DFT results

HSE06 on r2SCAN geometries run on amorphous form of InGaZnO4, Ga atom (bonded to 4 O; 3.49 Å from the defect) at an O vacancy holding one H (charge +1; as H on metal; the missing O was bonded to 1 In, 1 Ga and 1 Zn; nearest metals Ga at 1.8 Å, Zn at 2.1 Å, In at 2.4 Å, Zn at 3.0 Å and Ga at 3.5 Å) (remark: such values missed their lab check; a learned potential made the glass; includes a lasting rearrangement of the glass) finished: C_Q (e²qQ/h) of ⁷¹Ga = -15.4 MHz